Calculated properties

With SevenNet-0 (machine-learned potential), we obtain for L12 CrPd3 (+6.75% shear, axes [110] and [001]) (remark: not the ground state) a frequency of the lowest Γ-point optical mode (negative values denote imaginary frequencies) of 35.71 cm^-1. Calculations on GeSi11C2 in #160 (-0.8% strain applied along the [0001] axis) with r²SCAN yield a frequency of the lowest Γ-point optical mode (negative values denote imaginary frequencies) of 63.30 cm^-1. With r²SCAN, we obtain for Rb2AuBr in #123 a frequency of the lowest Γ-point optical mode (negative values denote imaginary frequencies) of 45.52 cm^-1. Calculations on NaLiCdO2 in C2/m with PBEsol yield a frequency of the lowest Γ-point optical mode (negative values denote imaginary frequencies) of 47.57 cm^-1.